DFT results

r²SCAN predicts that an S atom in an interstitial site of the asymmetric 70° (10 -6 -4 1)/(8 -6 -2 -9) GB in hcp Ru (MLIP stability rank 3/76 (rank 1 most stable), solute coverage 0.99 atoms/nm²) (remark: not checked against measurements) has a segregation energy from its most stable site in bulk Ru (negative if bound) of -2.73 eV.